DFT results

C_i defect near the interface of nitrided SiO$_{2}$ on the (11$\bar{2}$0) face of 4H-SiC, 0.1 Å into the amorphous SiO2 from interface 2, bonded to 1 H + 1 N + 1 Si at charge +2, bonded to 1 O + 2 Si at charge -2
functional: HSE
remark: one site in one model; the defect moves or rebonds away from this site; this method missed its lab check
+1/0 CTL referenced to the VBM of amorphous SiO$_{2}$: 2.83 eV
depth of the (+1/0) defect level below the conduction band edge of amorphous SiO$_{2}$: 4.64 eV

near-interface O vacancy in SiO$_{2}$/GaN(1$\bar{1}$00), 2.3 Å into the amorphous SiO2 from interface 1, at a site bonded to 2 Si
functional: HSE
remark: one site in one model; a metastable level; this method missed its lab check
+1/0 CTL referenced to the VBM of amorphous SiO$_{2}$: 1.89 eV
depth of the (+1/0) defect level below the conduction band edge of amorphous SiO$_{2}$: 5.58 eV

near-interface V_Si in the Si(001)/SiO$_{2}$ system, interface model 3, 4.9 Å into the Si from interface 1, at a site bonded to 4 Si
functional: HSE
remark: one site in one model; a nearby site is lower; a lower state of another sort isn't counted; a broken-symmetry spin state; this method missed its lab check
0/-1 CTL referenced to the VBM of amorphous SiO$_{2}$: 4.08 eV
depth of the (0/-1) defect level below the conduction band edge of amorphous SiO$_{2}$: 3.40 eV

V_O near the a-La$_{2}$O$_{3}$/a-SiO$_{2}$ interface, 2.4 Å into the amorphous La2O3 from interface 1, at a site bonded to 3 La
functional: HSE
remark: one site in one model; the glass itself may hold the carrier; this method missed its lab check
0/-1 CTL referenced to the VBM of amorphous SiO$_{2}$: 6.42 eV
depth of the (0/-1) defect level below the conduction band edge of amorphous SiO$_{2}$: 1.06 eV